Calculated properties

trigonal KBaBiI6 (P312, No. 149) | DFT (PBEsol) | Hill shear modulus: 2.61 GPa | Young's modulus E in the Hill approximation: 7.16 GPa | stiffness matrix element C11: 15.96 GPa | stiffness matrix element C12: 11.41 GPa | stiffness matrix element C13: 6.54 GPa